Calculated properties

When the GdNiGa$_{3}$Ge (114) surface (I4mm) is calculated with DFT-r2SCAN, the surface energy σ is 1.12 J m-2.

We ran DFT-r2SCAN on the MgCd$_{2}$S$_{3}$ (310) surface (Cmc2$_{1}$) and found that its surface energy σ is 0.49 J m-2.

When the Ga$_{2}$Sn$_{2}$O$_{7}$ (111) surface (C2/c) is calculated with DFT-r2SCAN, the surface energy σ is 1.16 J m-2.

When the Ca$_{3}$Cu$_{8}$Sn$_{4}$ (20$\bar{2}$1) surface (P6$_{3}$mc) is calculated with DFT-r2SCAN, the surface energy σ is 1.06 J m-2.

We ran DFT-r2SCAN on the (130) surface of Pr2Sn3Bi (Cmmm) and found that its surface energy σ is 0.73 J m-2.

We ran DFT-r2SCAN on the (11-20) surface of Ni2ZrGe (P63/mmc) and found that its surface energy σ is 2.06 J m-2.

We ran r²SCAN+rVV10 on the AlZr$_{3}$N$_{2}$ (10$\bar{1}$2) surface (P6$_{3}$/mmc) and found that its surface energy σ is 2.12 J m-2.

We ran DFT-r2SCAN on the Bi$_{17}$In$_{6}$GaO$_{36}$ (01$\bar{1}$) surface (P1) (remark: perhaps lowered by a distortion) and found that its surface energy σ is 0.48 J m-2.

We ran DFT-r2SCAN on the (001) surface of Pd5PbSi (P4/mmm) and found that its surface energy σ is 1.22 J m-2.

When the RbYTe$_{2}$ (10$\bar{1}$2) surface (P6$_{3}$/mmc) is calculated with DFT-r2SCAN, the surface energy σ is 0.39 J m-2.

When the (011) surface of Pb15Tm8SnSb8O48 (P1) is calculated with DFT-r2SCAN, the surface energy σ is 0.81 J m-2.

When the SrCu$_{9}$Si$_{2}$ (310) surface (I4$_{1}$/amd) is calculated with DFT-r2SCAN, the surface energy σ is 1.34 J m-2.

We ran DFT-PBEsol on the LiPdAl$_{2}$ (110) surface (Fm$\bar{3}$m) and found that its surface energy σ is 1.24 J m-2.

We ran DFT-r2SCAN on the hexagonal YSi$_{2}$ (11$\bar{2}$2) surface and found that its surface energy σ is 0.66 J m-2.

We ran DFT-r2SCAN on the Mn$_{4}$N$_{3}$ (110) surface (P4/mmm) and found that its surface energy σ is 0.95 J m-2.

When the (11-1) surface of Cu4Al4(SO4)7(SeO4) (Cm) is calculated with DFT-r2SCAN, the surface energy σ is 0.44 J m-2.